Compound  Space group  Theory  Average of the 4 shortest interatomic distances from the As site [angstrom]
ordered Ga₀.₂₅In₀.₇₅As₀.₅Sb₀.₅  Pm, #6  r2SCAN+rVV10  2.614
ordered In₀.₃₇₅Ga₀.₅Al₀.₁₂₅As  Pm, #6  DFT (r2SCAN)  2.530
Ga₃AlN₃As  Pm, #6  DFT (r2SCAN)  2.306
Ga₂Al₂NAs₃  Cm, #8  DFT (r2SCAN)  2.424